Simulation summary

Within DFT (PBEsol), dhcp Co is found to have a total magnetic moment per atom of 1.62 μB/atom. Measurements on Co (hexagonal) find a saturation moment per atom of 1.715 μB (saturation moment at 0 K).
Within r2SCAN meta-GGA, GdCl3 in P63/m is found to have a total magnetic moment per atom of 1.75 μB/atom. As measured, it has a saturation moment per atom of 1.75 μB.